First-principles data

Formula  Space group  System  Theory  Remark  Result
WIrRh  -  (010) film, about 9 Å thick (on the ordered crystal's own axes)  WC  -  electronic DOS in a window of about ±0.2 eV centered on the Fermi energy 1.122 states/eV per atom
Ir$_3$ZnGa$_2$(110) surface  P4/mmm, #123  4.3 Å thin film  r2SCAN+SOC  doubtful: it includes the strain energy of another functional's geometry  surface energy σ 2.0 J/m^2
Cd$_2$ZnHg$_3$S$_5$Te  P1, #1  -  Stillinger-Weber (force field)  -  VRH shear modulus G 28.50 GPa; Young's modulus (Voigt–Reuss–Hill average) 74.48 GPa; highest phonon frequency at q = 0 for the cell used in the calculation 418.3 1/cm; ΔE$_{mix}$ vs. P3 Cd$_2$Zn$_4$S$_5$Te and P3 Cd$_2$Hg$_4$S$_5$Te 1.618 meV/atom; ν$_H$ 0.307; isotropic aggregate V$_P$ 3.991 km/s
SrPtSb(11$\bar{2}$0) surface  P$\bar{6}$m2, #187  6.8 Å thin film  DFT-HSE06  -  electronic DOS in a window of about ±0.2 eV centered on the Fermi energy 0.588 states/eV per atom
WCrFeAl  F$\bar{4}$3m, #216  Cr$_{\mathrm{Al}}$[0] center, supercell size: 32 atoms  DFT-PBEsol  -  electronic DOS in a window of about ±0.4 eV centered on the Fermi energy 0.844 states/eV per atom; spin polarization near E$_F$ -32.36 %; net spin magnetisation per cell 4.986 Bohr magnetons; highest spin moment of any atom 0.591 Bohr magnetons
MnNiS$_4$  -  two-dimensional (2D) nanosheet  DFT-HSE06  doubtful  theoretical largest gap near E$_F$ 0.825 eV; theoretical energy separation between the highest filled and lowest empty states 0.825 eV
W4Te3Se9  P1  -  r2SCAN+rVV10  -  electronic DOS in a window of about ±0.4 eV centered on the Fermi energy 0.387 states/eV per atom; ΔE$_{mix}$ vs. Cmcm WTe$_3$ and Cmcm WSe$_3$ 5.448 meV/atom
YNi$_2$Zn$_4$(001) surface  P4$_2$/mnm, #136  8.0 Å thin film  DFT-PBEsol  -  electronic DOS in a window of about ±0.2 eV centered on the Fermi energy 0.538 states/eV per atom